Calculated properties

AK13 gives Ca3HgZn2Te6 in P3m1 a harmonic average of the effective mass of holes over crystal directions of 0.401 m0.

DFT-r2SCAN gives BAl3P3Sb in Amm2 a harmonic average of the effective mass of holes over crystal directions of 0.283 m0.

DFT-PBEsol predicts that KCuTe in Cmcm has a harmonic average of the effective mass of holes over crystal directions of 0.716 m0.

DFT-r2SCAN gives NaLuTe2 in R-3m a harmonic average of the effective mass of holes over crystal directions of 0.327 m0.

DFT-r2SCAN predicts that K2TiTeO6 in Fm-3m (remark: doubtful) has a harmonic average of the effective mass of holes over crystal directions of 1.287 m0.

TASK gives In5AlP6 in P-4m2 a harmonic average of the effective mass of holes over crystal directions of 0.262 m0.

MS1 predicts that MgBeZn2S4 in P3m1 has a harmonic average of the effective mass of holes over crystal directions of 0.621 m0.

WC gives CsBa2F5 in I4/mmm a harmonic average of the effective mass of holes over crystal directions of 3.836 m0.

DFT-r2SCAN gives NaIn3P2Te2 in P-4m2 a harmonic average of the effective mass of holes over crystal directions of 0.854 m0.

DFT-r2SCAN predicts that Cd2HgSeTe2 in P3m1 (remark: doubtful: the gap is so narrow that the bands may be inverted) has a harmonic average of the effective mass of holes over crystal directions of 0.089 m0.

DFT-PBEsol gives Nb2RuNiSn2 in I-42d (remark: doubtful: the gap is so narrow that the bands may be inverted) a harmonic average of the effective mass of holes over crystal directions of 0.434 m0.

DFT-PBEsol gives BaMgC4 in Cmmm (remark: doubtful: two programs disagree under PBEsol) a harmonic average of the effective mass of holes over crystal directions of 1.371 m0.